Task: estimate the r²SCAN result for a neutral vacant manganese site (10-fold site) in tetragonal LaMn12 (I4/mmm) (Mn-rich case, periodic cell with 26 atoms) (remark: doubtful: it includes the strain energy of another functional's geometry).
Answer: formation energy -0.17 eV

Q: What does PET-OMat-S (machine-learned potential) give for a neutral vacant nickel site (5-fold site) in tetragonal Ca2Ni3CuGa4 (P-4m2) (relative to the pure elements, supercell of 30 atoms)?
A: The formation energy is 0.77 eV.

Q: What does r²SCAN give for a neutral S vacancy (site 2 of 5) in Cd8S5Te3 (Cm) (32-atom cell, from the pure elements)?
A: The formation energy is 3.07 eV.

Q: What does PET-OMat-S (machine-learned potential) give for a neutral vacant sulfur site (site 2 of 4) in monoclinic TiMoS2Se2 (Pm) (relative to the pure elements, supercell of 24 atoms) (remark: doubtful: it includes the strain energy of another functional's geometry)?
A: The formation energy is 3.17 eV.

Q: What does r²SCAN give for a neutral vacant ytterbium site in tetragonal YbCoIn5 (P4/mmm) (relative to the pure elements, supercell of 28 atoms)?
A: The formation energy is 2.36 eV.

Task: estimate the GGA-PBEsol result for a neutral vacant silver site in orthorhombic Ag2CrGaF8 (Cmmm) (relative to the pure elements, supercell of 24 atoms).
Answer: formation energy 0.00 eV

Task: estimate the SCAN result for a neutral cobalt antisite on the platinum site in tetragonal CoPtNi2Al4 (I4/mmm) (relative to the pure elements, supercell of 32 atoms) (remark: doubtful: it includes the strain energy of another functional's geometry).
Answer: formation energy 1.34 eV

Q: What does GGA-PBEsol give for a neutral W vacancy in ZrTa2WC4 (I-4m2) (32-atom cell, from the pure elements)?
A: The formation energy is 3.09 eV.

Q: What does HSE give for neutral interstitial boron in rhombohedral Nb2Mo3 (R-3m) (Nb-rich case, periodic cell with 35 atoms) (remark: doubtful: it includes the strain energy of another functional's geometry)?
A: The formation energy is 0.92 eV.

Task: estimate the AM05 result for a neutral H interstitial in Pd2InO4 (I41/a) (28-atom cell, from the pure elements) (remark: doubtful: it includes the strain energy of another functional's geometry).
Answer: formation energy -0.75 eV

Q: What does r2SCAN+SOC give for a neutral Mo vacancy (next to 1 C and 2 N) in Ti5Mo3C2N2 (C2) (36-atom cell, from the pure elements) (remark: doubtful: it includes the strain energy of another functional's geometry)?
A: The formation energy is 2.57 eV.

Task: estimate the SevenNet-l3i5+D3(BJ) (machine-learned potential) result for a neutral vacant oxygen site (site 4 of 12) in triclinic BaPdI4O12 (P1) (relative to the pure elements, supercell of 36 atoms).
Answer: formation energy 1.58 eV